First-principles data

Q: What does r2SCAN give for Zr impurity at the coincidence interface of (111)-oriented Cu and (0001)-oriented Ti (area per solute 0.66 nm², surface cell ratio 4:3, relative rotation 30°, residual Ti strain -0.6% / -0.6%) (remark: not checked against measurements; an idealized interface, with no sites tried inside the Ti; the conductor would break within itself first)?
A: The energy of segregation to the free titanium fracture surface from substitutional solution in bulk copper (negative when exothermic) is 0.35 eV.

Task: estimate the r2SCAN result for a solute Ni atom at the [1-10] symmetric tilt CSL boundary Σ27(115) in fcc Cu (areal solute density 1/1.00 nm⁻²) (remark: not checked against measurements).
Answer: segregation energy to the free surface, referenced to a substitutional solute in bulk Cu, most favourable site on either fracture surface (negative favours segregation) 0.00 eV

Task: estimate the r2SCAN result for Zr at the coincidence interface of Cu(111) with Ta-terminated rock-salt TaN(111) (one solute atom per 0.72 nm², matched at 13:9 surface cells, rotated by 13.9°, TaN strained by -2.3% and -2.3%) (remark: not checked against measurements; an idealized interface, with no sites tried inside the TaN; the partner has distorted; the conductor would break within itself first).
Answer: solute free-surface segregation energy, Cu fracture surface vs bulk Cu substitutional site (negative if favourable) -0.37 eV

Q: What does r2SCAN+rVV10 give for Ni impurity at the coincidence-matched Cu(111)/bilayer-graphene heterointerface (solute coverage of one atom per 0.66 nm², surface unit cells matched 12:13, relative rotation 16.1°, -1.5% and -1.5% strain on graphene) (remark: not checked against measurements; an idealized interface, with no sites tried inside the graphene)?
A: The solute free-surface segregation energy, Cu fracture surface vs bulk Cu substitutional site (negative if favourable) is 0.03 eV.